DFT results

Compound  System  Theory  r_min(Be–Mo) measured from the solute [Å]  Bader charge of the Be solute [e]  Voronoi polyhedral volume of the Be solute atom [Å3]
Be at the bcc Mo Σ9 (114)[1-10] symmetric tilt GB  lowest-energy site, one solute atom per 0.84 nm²  DFT (r2SCAN)  2.50  0.72  13.6